First-principles data

With r²SCAN+rVV10, we obtain for MoOCl4 adsorbed on a full inhibitor layer of acetic acid (bound by AcOH → C2H3O2* + ½ H2; 7.4 per nm²), less one molecule per cell, on clean W(110) (simulation cell cross-section 1.48 nm²) (remark: the adsorbed precursor is ionized, so this holds only at about one per cell) a d_min(Mo_molecule–C_inhibitor) of 3.44 Å, a precursor Mo height above the top non-hydrogen atom of the undisturbed layer of 3.3 Å and a total Bader charge of the adsorbed molecule of -0.90 e.
With PBEsol ΔSCF on r²SCAN+rVV10 geometries, we obtain for a surface O atom (bonded to Zn and In, and to Si of the adsorbate; 0.9 Å below the adsorbate-free surface's top heavy atom) beside intact adsorbed SiH3(NiPr2) on bare amorphous InGaZnO4 (coverage 0.86 per nm²) (remark: its lab check passed, but had no case like this; one small patch, and a learned potential made the glass; partly dissociated, with a bond stretched by over 18%; at best metastable, as a reacted form is lower; a bond of the surface opens) an E_B(O 1s) (adsorbate-free surface E_vac = 0, calibrated to one experimental line) of 537.15 eV and a binding energy offset of the oxygen 1s photoemission peak from the substrate's own peak of 1.07 eV.
With rev-vdW-DF2, we obtain for Co in place of one Ir atom 2.2 Å below the Ir(111) surface (remark: this method missed its lab check on pure metals; its moment differs between functionals, so its structure may too) a substitutional incorporation energy of Co from its ferromagnetic elemental solid, with the displaced Ir placed in solid Ir of -0.02 eV and an energy change on moving the impurity to this site from an equivalent site 4.4 Å below the surface of -0.22 eV.
Calculations on the reaction O-H* + Mo(MeCp)(CO)2(NO) → O-Mo(CO)2(NO)* + MeCpH (Mo(MeCp)(CO)2(NO) = dicarbonyl(methylcyclopentadienyl)(nitrosyl)molybdenum) at a full inhibitor layer of aniline (bound by aniline + OH* → C6H6N* + H2O; 4.5 per nm²), less one molecule per cell, on amorphous Al2O3 with 7.2 OH/nm² (1.11 nm² supercell, gas pressure 10 Pa) with transition-state theory on r²SCAN+rVV10 (remark: not checked against measurements; from a constrained structure, not a true saddle; one patch of a glass that a learned potential made; the final products' energy is unknown; the slab has a lower form; with estimated vibrations) yield a log10 of the net rate per site in s⁻¹ at 150 °C, ignoring competing reactions of -51.6, a log10 of the net rate per site in s⁻¹ at 250 °C, ignoring competing reactions of -42.2 and a log10 of the net rate per site in s⁻¹ at 350 °C, ignoring competing reactions of -35.7.
With RPBE on rescaled rev-vdW-DF2 geometries, we obtain for Al/Ni-terminated NiAl(110) with one Ni atom 4.2 Å below the surface replaced by Ag (remark: the same calculation in rev-vdW-DF2 missed its lab check on pure metals) an incorporation energy of Ag in place of Ni with respect to crystalline Ag and ferromagnetic crystalline Ni of 1.72 eV.
Calculations on Ta in an interstitial position in elemental silicon (Si) (charge +2, spin 3/2, about Td symmetry, nucleus: Si with 4 Si at 2.35 to 2.36 Å, 4.54 Å from the atom with the most spin, mean of 12 alike) with r²SCAN on HSE06 geometries (remark: sensitive to the k-mesh; the isotropic part lacks core polarization) yield a ²⁹Si a_iso of -2.43 MHz and an A_dip(²⁹Si) (A∥ = A_iso + 2A_dip) of 0.17 MHz.
Calculations on H on N's site in Al7BN8 (space group Cm) (an ordered alloy, on the 2a site with 1 B + 3 Al neighbours at a mean 1.83 Å) with HSE06 (remark: a charge may not be stable; the carriers may be the host's own) yield a PL FWHM (300 K, hole capture, initial charge -1) of 0.64 eV.
With optB88-vdW//rev-vdW-DF2, we obtain for the reaction SiClI3* → SiI3* + Cl* on Si-terminated ZrSi2(021) (axes c < a < b) (remark: not checked against measurements) a reaction energy with each species adsorbed separately of -1.55 eV.
With PBEsol on rescaled r²SCAN geometries, we obtain for a free-standing 0.65 nm diameter [100] nanowire of cobalt monosilicide (CoSi) (space group #198) (14 atoms per unit cell, composition Co7Si7, T = 300 K, transport along the wire axis) (remark: not checked against measurements; partly reconstructed from the ideal cut) a G_ball of 2.26 G₀, a Sharvin conductance per unit area of 0.520 ×10¹⁵ S/m², a Sharvin conductance per unit area relative to the bulk value of 6.88, a ratio of electrical conductivity to that of the bulk for a common constant relaxation time of 7.40 and a percentage of ballistic conductance carried by majority-spin electrons of 54 %.
With optB88-vdW//r²SCAN+rVV10, we obtain for the reaction PhCOOH → C7H5O2* + H* (by O-H scission; PhCOOH = benzoic acid) on clean Mo(110) (simulation cell cross-section 1.12 nm²) (remark: not checked against measurements) an adsorbed-product state energy with respect to the isolated reactants of -4.42 eV.
Calculations on a free-standing (001) film of 6 cation layers cut from polar orthorhombic (Pca21) ZrO2 (polar axis c, with 1 H2O taken up on each face per 27 Å² cell, faces named by its polarization as cut) with r²SCAN on r²SCAN+rVV10 geometries (remark: not checked against measurements; the film left that phase as it relaxed, and what it became depends on the search) yield a slab energy in excess of the bulk crystal and free H2O at 0 K, divided by the total area of both surfaces of 0.472 J m⁻² and an energy with respect to the bulk monoclinic (P21/c) phase and isolated H2O at 0 K of 181.2 meV per cation.
Calculations on co-substituted antipolar Pbca-HfO2 with Ta at a cation fraction of 12.5% and N at an anion fraction of 6.25% (fully relaxed, single Hf28Ta4O60N4 SQS) with HSE06 on r²SCAN+rVV10 geometries (remark: not checked against measurements) yield a HOMO energy relative to the polar Pca2_1 phase, anion-aligned of 0.09 eV and a conduction-band offset relative to the polar Pca21 phase (anion-aligned) of -0.11 eV.
With r²SCAN+rVV10, we obtain for the reaction O-Sn(NMe2)3* + NH2 → O-Sn(NMe2)2(NMeCH2)* + NH3 (hydrogen abstraction by a radical; following O-H* + Sn(NMe2)4 → O-Sn(NMe2)3* + HNMe2; the grafted Sn is bonded to one O of the surface) on silanol-terminated SiO2(101) in the α-cristobalite structure, α_OH = 4.9 OH/nm² (single silanols only) (periodic surface cell, 1.63 nm²) a Bader atomic charge Q(C) of the reacting atom in the transition-state structure of 0.36 e, a Bader atomic charge Q(H) of the reacting atom in the transition-state structure of 0.14 e and a Bader atomic charge Q(N) of the reacting atom in the transition-state structure of -0.84 e.
With HSE06 on r²SCAN+rVV10 geometries, we obtain for antipolar orthorhombic ZrO2 (space group Pbca) with substitutional tin at 3.12% of cation sites and charge-uncompensated vacancies at 3.12% of O sites (fully relaxed, single Zr31SnO62 SQS) (remark: not checked against measurements) a calculated band gap (counting any defect levels) of 1.9 eV.
With rev-vdW-DF2, we obtain for the reaction SiCl2N(CH3)2* → SiClN(CH3)2* + Cl* on Si-terminated C54-TiSi2(111) (remark: this method missed its lab check) an activation energy from the adsorbed reactant of 0.63 eV.
Calculations on antipolar orthorhombic (Pbca) Hf0.5Zr0.5O2 with Ce on 6.25% of the cation sites (clamped to the polar phase's (001) plane at +2% biaxial strain, in its own lowest orientation, one quasi-random Hf15Zr15Ce2O64 cell) with HSE06 on r²SCAN+rVV10 geometries (remark: not checked against measurements) yield a calculated band gap (counting any defect levels) of 4.0 eV.
With r²SCAN+rVV10//rev-vdW-DF2, we obtain for the reaction Ru(acac)2(CO)2* → Ru(acac)2(CO)* + CO* on Ru(0001) precovered with 1.3 acac per nm² (1.59 nm² cell, acac: acetylacetonate) (remark: the same calculation in rev-vdW-DF2 missed its lab check on clean surfaces' barriers; any barrier to entering the layer is left out) an E_TS relative to the gas-phase reactant of -3.11 eV.
Calculations on a pseudomorphic Ir overlayer on bare WC(0001)-W (2 atomic layers thick) with r²SCAN+rVV10 yield an electron work function of 5.54 eV, a nearest-neighbor distance from the first layer to substrate W of 2.68 Å, an atoms-in-molecules (AIM) charge per atom of the first layer of -0.36 e, an abs(μ_spin) per atom (Hirshfeld, top layer) of 0.72 Bohr magnetons and a top-layer d-band centroid relative to the Fermi energy of -1.81 eV.
With PBEsol, we obtain for randomly placed interstitial N atoms in tungsten silicide (WSi2) (space group #139) (5.8 defects per 100 lattice sites) a density of 9.67 g cm⁻³ and a (V − V_perfect)/V_perfect at equal number of lattice sites (uncertainty ≥ 0.5 pp) of 4.0 %.
With r²SCAN on r²SCAN+rVV10 geometries, we obtain for reacted MeCHO (turned into C2H6NO (with NH2 from the slab, on Si)) on β-Si3N4(0001) termination carrying 6.0 NH2 + 6.0 NH per nm² (surface coverage 0.67 nm⁻²) (remark: other products may be lower) a vacuum-level shift upon adsorption (vs. the adsorbate-free surface) of 0.22 eV.
Calculations on acid attack by aqueous H3O⁺ on the silicon nitride model cluster SiF3-N(SiH3)2 with hydrolysis of its Si–N bond (3 additional explicit H₂O, etchant at 1 mol L⁻¹, associative reaction path) with PBE0-D3(BJ)/SMD//B3LYP-D4 (remark: this method missed its lab check; ωB97M-V's Si-N barriers are far below those from measured etch rates) yield a free energy of activation ΔG_act (25 °C, max. rise from reactants or any prior minimum) of 66.2 kJ mol⁻¹ and a log10(k_Eyring/s⁻¹) per bond at 25 °C with 1 mol/L etchant of 1.2.
Calculations on Ba on Si's site in 3C-SiC (space group F-43m) with r²SCAN with HSE06 band edges (remark: such peaks were too low in GaN) yield a free-to-bound emission peak (radiative electron capture, initial q = +2) of 0.84 eV.
With r2SCAN, we obtain for an O-vacancy defect with 2 added H near the interface of amorphous SiO2 on amorphous InGaZnO4, model 2 (d_int = 1.2 Å (in a-InGaZnO4, from interface #1)) (remark: one site in one model; one charge is only metastable; the glass itself may hold the carrier; the passivant doesn't stay bonded at the defect; the defect moves or rebonds away from this site; includes a wider rearrangement of the stack; an unsure charge correction; the same calculation in HSE06 missed its lab check) an E(+4/+2) − E_V, with E_V of amorphous InGaZnO4 of 2.19 eV.
Calculations on an O atom (bonded to 3 In and 1 Zn; 2.86 Å from the defect) at an O vacancy holding one H (charge -1; as H on metal; the missing O was bonded to 1 In and 3 Zn; nearest metals Zn at 1.6 Å, Zn at 1.8 Å, In at 2.0 Å, Zn at 2.2 Å and Zn at 3.1 Å) in amorphous In-Ga-Zn oxide (In:Ga:Zn = 5:1:6) with r2SCAN (remark: such values missed their lab check; a learned potential made the glass; it may ionize in a larger cell; metals trap two of the electrons, and in HSE06 such forms are almost never as stable as charge +1; the sign means little, as η is near 1) yield a ¹⁷O QCC (C_Q) of 1.26 MHz and an electric field gradient asymmetry parameter of 0.92.
With r²SCAN with semicore states, we obtain for an O atom (bonded to 2 In and 1 Ga at 1.85 to 2.22 Å) in amorphous InGaO_x (In/Ga = 3/1) (defect-free, melt-quenched sample 2) (remark: such values missed their lab check; a learned potential made the glass) a ¹⁷O QCC (C_Q) of -4.71 MHz.
Calculations on sodium ad-atom on a single freestanding sheet of 2H-phase MoS2 with rev-vdW-DF2 (remark: depends on the cell's size; not checked against measurements) yield a binding energy of the free neutral atom to the sheet (positive if bound) of 1.29 eV.
With B2GP-PLYP-D3(BJ)//ωB97X-D3(BJ), we obtain for the ionizing electron–InH(OH) collision producing InH + OH⁺ + 2e in the gas phase (remark: not checked against measurements) a thermochemical threshold E_th(0 K) of 15.33 eV.
With HSE06, we obtain for H_O (one H on an O site) in amorphous In-Ga-Zn oxide with In:Ga:Zn = 2:1:1 (site-averaged value) (remark: a learned potential made the glass; not checked against measurements; the RPA puts such levels lower in energy; some of its traps are shallow in r2SCAN, and may ionise in a larger cell) a (+1/-1) thermodynamic transition level below the conduction band edge of -0.86 eV and a CTL (+1/-1) depth from the CBM, including any downhill hop at each charge of -0.97 eV.
With TASK, we obtain for near-interface Si_Hf in an a-HfO2/a-InGaZnO4 stack (z = 2.5 Å into a-HfO2 (z = 0 at interface 2), bonding neighbors: 6 O) (remark: one site in one model; shallow levels aren't counted; includes a wider rearrangement of the stack) an equilibrium trap charge state with E_F at E_v of a-InGaZnO4 of 2 e and a thermodynamically stable charge state for E_F at the a-InGaZnO4 CBM of 0.00 e.
With HSE06, we obtain for V_N–Si_B pair in isolated 1L h-BN a q at E_F = E_VBM + E_g/2 of 0.00 e, a maximum stable charge state of 1 e and a most negative thermodynamically stable charge of -1 e.
Calculations on Ti-site co-substituted α-PbO2-type TiO2 (1 Sr + 2 Ta, 8-f.u. cell) (lowest-energy config. found, stress σ = 0) with r²SCAN+rVV10 (remark: this method missed its lab check; the α-PbO2-type cell is partly reconstructed; these methods wrongly put other TiO2 phases below rutile; the α-PbO2-type cell's phonons weren't tested) yield a relative energy (rutile = 0) of -136.0 meV per formula unit.
With PW6B95-D3(BJ)//ωB97X-D3(BJ), we obtain for the reactant complex of the gas-phase reaction Si(CH3)3(NHSi(CH3)3) + SiH3OH → Si(CH3)3(OSiH3) + Si(CH3)3(NH2) (singlet; second reactant: a molecular model of a lone silanol, in its smallest model; surface modeled: silica) (remark: not checked against measurements) a ΔH_298 with respect to the isolated reactants of -28.8 kJ mol⁻¹.